First-principles data

PET-MAD-S 1.6 (machine-learned potential) run on tetragonal Ru₅Ir₄ intermetallic (I4/mmm), (100) surface, film thickness 4.0 Å finished: γ_surf = 3.05 J m-2
PET-OMAD-S (machine-learned potential) run on Ca2Nb4Ir3Pt (Amm2) (remark: doubtful: the cell and its end members may not have kept one structure) finished: mixing energy relative to CaNb₂Ir₂ and CaNb₂Pt₂ in the I4/mmm structure = 3.053 meV atom⁻¹
DFT (r2SCAN) run on orthorhombic TiV₂Mn intermetallic (Immm), neutral antisite vanadium on the Mn sublattice, 36-atom simulation cell finished: mean outward displacement of first-shell atoms from the defect site = 0.043 angstrom, maximum displacement of a host atom from its unrelaxed position = 0.065 angstrom
hybrid DFT (HSE06) run on rhombohedral Mg₂Au₄AgAl intermetallic (R3̄m), (112̄0) surface, film thickness 6.8 Å finished: WF = 4.33 eV
rVV10 run on ZrNbTe4 (C2/m) finished: E_f = -0.58 eV/atom
r2SCAN+D3(BJ) run on monoclinic P₂S₁₅Se₁₃Sn₁₂Ti₃ (Cm), distant dopant pair finished: minimum distance between the two phosphorus atoms = 8.898 angstrom
PBEsol+U run on CuAsO4 (I41md), (110) surface, 6.7 Å film finished: E_vac − E_CBM = 7.51 eV
PET-OMat-S (machine-learned potential) run on MgPt2Al (I4/mmm) finished: volume per atom = 15.1 Å3/atom
hybrid DFT (HSE06) run on orthorhombic Cs₂PdS₂ (cesium palladium sulfide) (Cmc2₁), (110) surface, film thickness 10.6 Å finished: nearest-neighbor distance averaged over all atoms = 2.687 angstrom, film thickness measured between the outermost atomic centers = 9.916 angstrom, min. internuclear distance = 2.078 angstrom
r2SCAN+D4 run on trigonal BaMgNa₂O₈P₂ (P3̄), S(O) center (5-fold site), 1 of 24 replaced finished: substitution energy E_sub = 3.33 eV
DFT (r2SCAN) run on orthorhombic SeTe₇Zn₈ (Pmm2) finished: bulk modulus B = 51 GPa
DFT (r2SCAN) run on tetragonal La₂Ir₄CuAs₃ (lanthanum iridium copper arsenide) (P4̄m2) finished: a-axis lattice constant = 4.228 angstrom, c = 10.22 angstrom
DFT (r2SCAN) run on β′-MoO3 (P21/c), Ni substituting for Mo (site 1 of 2), 1 in 8 finished: substitution energy E_sub = 9.43 eV
DFT (r2SCAN) run on Fr2NaTlCl6 (Fm-3m), neutral Na-on-Tl antisite, 40-atom cell (remark: doubtful: the cell's symmetry or starting geometry may have kept it from a lower structure) finished: mean outward displacement of first-shell atoms from the defect site = 0.097 angstrom, maximum displacement of a host atom from its unrelaxed position = 0.097 angstrom
MS-PBEl run on Ti5Rh (P4/mmm), V substituting for Ti (next to 1 Rh and 12 Ti), 1 in 20 finished: density of states within about 0.4 eV of the Fermi energy = 1.202 states/eV per atom
DFT (PBEsol) run on NpAs (Fm-3m), Sb substituting for As, 1 in 16 finished: density of states within about 0.4 eV of the Fermi energy = 3.167 states/eV per atom, spin polarization P close to the Fermi level = 90.54 %, total magnetization of the cell = 60.9 Bohr magnetons, maximum local spin moment = 3.399 Bohr magnetons